Simulation summary

compound	symmetry	case	theory	result
ScAgPb	F-43m	-	LDA	lowest ω_opt(Γ) (< 0 if imaginary) 147.2 cm-1
VTaP₂	No. 164	-	HSE	lowest ω_opt(Γ) (< 0 if imaginary) 205.9 cm-1
In₃GaAl₂N₆	No. 156	(0001) biaxial strain, ε = +1.2%	GGA-PBEsol	lowest ω_opt(Γ) (< 0 if imaginary) 54.86 cm-1
TaZrS₃Te	No. 156	-	HSE06+D3(BJ)	lowest ω_opt(Γ) (< 0 if imaginary) 29.65 cm-1
MgZrF₆	No. 148	-	PET-MAD-S 1.6 (machine-learned potential)	lowest ω_opt(Γ) (< 0 if imaginary) 79.12 cm-1
Rb₂SiH₆	No. 225	in the Cs₂SiH₆ lattice	GGA-PBEsol	lowest ω_opt(Γ) (< 0 if imaginary) 67.06 cm-1
LiAgSe	Cmme	-	PET-OMat-S+D3(BJ) (machine-learned potential)	lowest ω_opt(Γ) (< 0 if imaginary) 27.92 cm-1
IrRhCdIn	No. 216	-	r²SCAN	lowest ω_opt(Γ) (< 0 if imaginary) 133.9 cm-1
GeCO2Cl	C2/m	on the lattice of PbCO2Cl	GGA-PBEsol	lowest ω_opt(Γ) (< 0 if imaginary) 51.06 cm-1; ε∞ (isotropic average) 3.886; mean long-wavelength refractive index 1.971
CdZn₂STe₂	No. 119	uniaxial strain ∥ [001]: -3%	HSE	lowest ω_opt(Γ) (< 0 if imaginary) 41.29 cm-1
B11 TiAu	-	[110]–[001] shear strain: +3.38%	r²SCAN	lowest ω_opt(Γ) (< 0 if imaginary) 98.29 cm-1
Ga₃AlPAs₃	No. 25	(001) biaxial strain, ε = +1.5%	r²SCAN	lowest ω_opt(Γ) (< 0 if imaginary) 74.01 cm-1
HfZr2Co3Zn3In3	Imm2	+1.5% biaxial strain in the (001) plane, other dimensions held	PET-MAD-S 1.6 (machine-learned potential)	lowest ω_opt(Γ) (< 0 if imaginary) 47.89 cm-1
Sc₃RuGaAl₂Ge₂	No. 38	-	PET-OMat-S (machine-learned potential)	lowest ω_opt(Γ) (< 0 if imaginary) 129.0 cm-1
Ag₂CuSiS₄	No. 82	-	SevenNet-l3i5 (machine-learned potential)	lowest ω_opt(Γ) (< 0 if imaginary) 25.94 cm-1
InGa3Sb3As	Pmm2	+1.5% uniaxial strain along [100]	GGA-PBEsol	lowest ω_opt(Γ) (< 0 if imaginary) 38.67 cm-1
Na₇NbO₆	No. 146	-	r2SCAN+D3(BJ)-ATM	lowest ω_opt(Γ) (< 0 if imaginary) 75.72 cm-1; ε∞ (isotropic average) 3.147; mean long-wavelength refractive index 1.774; refractive index difference ne − no -0.026
beta-Sn	-	(100) biaxial strain, ε = -0.8%	MACE-MPA-0 (machine-learned potential)	lowest ω_opt(Γ) (< 0 if imaginary) 46.61 cm-1
ZrGeS₃Te	No. 156	-	r2SCAN+rVV10	lowest ω_opt(Γ) (< 0 if imaginary) 25.12 cm-1
TiMoN	No. 129	in the HfMoN lattice	PET-MAD-S 1.6 (machine-learned potential)	lowest ω_opt(Γ) (< 0 if imaginary) 137.7 cm-1
Ca8N2Bi2TeSe	Amm2	-	GGA-PBEsol	lowest ω_opt(Γ) (< 0 if imaginary) 46.08 cm-1
ScCuOS	No. 129	-	PET-OMat-S (machine-learned potential)	lowest ω_opt(Γ) (< 0 if imaginary) 20.62 cm-1
MgZn₃O₄	No. 115	-	BLYP	lowest ω_opt(Γ) (< 0 if imaginary) 104.9 cm-1
Li₄CdN₂	No. 166	-	LDA	lowest ω_opt(Γ) (< 0 if imaginary) 160.4 cm-1